First-principles data

fcc rhodium grain boundary (Σ5, symmetric tilt, (310) plane, [001] axis) by r2SCAN => minimum Rh-Rh distance 2.45 Å